First-principles data

We ran rev-vdW-DF2 on PF adsorbed on Si-terminated hexagonal MoSi2(10-11) and found that its shortest P–Si bond length between adsorbate and surface is 2.31 Å, its shortest P–Mo bond length between adsorbate and surface is 2.44 Å and its r(F–P) within the adsorbate is 1.62 Å. We ran rev-vdW-DF2 on PH2 adsorbed on Ni/Si-terminated NiSi(111) and found that its shortest P–Si bond length between adsorbate and surface is 2.24 Å, its shortest P–Ni bond length between adsorbate and surface is 2.27 Å and its r(P–H) within the adsorbate is 1.42 Å. When PF adsorbed on Si-terminated MnP-type RhSi(011) (axes b < a < c) is calculated with rev-vdW-DF2, the shortest P–Si bond length between adsorbate and surface is 2.38 Å, the shortest P–Rh bond length between adsorbate and surface is 2.38 Å and the r(F–P) within the adsorbate is 1.63 Å.